Simulation summary

amorphous In-Ga oxide (In:Ga = 2:1), In atom (bonded to 6 O and 1 H; to 6 O without the defect; 1.89 Å from the defect) at an O vacancy holding one H (charge -1; as H on metal; the missing O was bonded to 2 In and 1 Ga; nearest metals Ga at 1.9 Å, In at 2.1 Å, In at 2.3 Å, In at 3.2 Å and Ga at 3.3 Å) | HSE06 on r2SCAN geometries (remark: such values missed their lab check, which had only other elements; a learned potential made the glass; metals trap two of the electrons, and in HSE06 such forms are almost never as stable as charge +1) | ¹¹⁵In C_Q: 191 MHz
amorphous indium-zinc oxide (5:1 In:Zn), In atom (bonded to 5 O; to 6 O without the defect; 2.48 Å from the defect) at an O vacancy holding two H (charge +2; as one H on metal and a hydroxyl; the missing O was bonded to 2 In and 1 Zn; nearest metals Zn at 1.8 Å, In at 2.2 Å, In at 2.5 Å, In at 3.4 Å and In at 3.4 Å) | HSE06 on r2SCAN geometries (remark: such values missed their lab check, which had only other elements; a learned potential made the glass) | ¹¹⁵In C_Q: -273 MHz